{"compound": "180° wall with an (010) wall plane in the polar o-phase (Pca2_1) of HfO₂", "system": "with the tetragonal pattern reversed and the polar layers in register, which is locally Pbca, strained across the polar axis by -3% along a and 0% along b", "method": "GGA-PBEsol", "remark": "not checked against measurements", "domain-wall energy [mJ/m²]": -50.2, "domain-wall migration barrier for a one-step shift of the whole wall, with O staying in its cation tetrahedron [mJ/m²]": 427.7, "change of P across the DW, with O remaining inside its cation tetrahedron [μC/cm²]": 117.0}
{"compound": "180° wall with an (100) wall plane in the polar o-phase (Pca2_1) of ZrO₂", "system": "with the tetragonal pattern kept and the polar layers in register", "method": "LDA on r2SCAN+rVV10 geometries", "remark": "not checked against measurements", "domain-wall energy [mJ/m²]": 209.8, "domain-wall migration barrier for a one-step shift of the whole wall, with O staying in its cation tetrahedron [mJ/m²]": 70.7}